compound, symmetry, theory, lowest optical phonon frequency at Γ (imaginary shown as negative) [1/cm]
Pd6Au3In2Sb, Immm, PET-MAD-S 1.6 (machine-learned potential), 47.53